Simulation summary

Task: estimate the r2SCAN result for LaCoInGaBi (Pmmm) (1 + 1 superlattice).
Answer: average distance from Ga to its 2 nearest neighbors 2.322 Å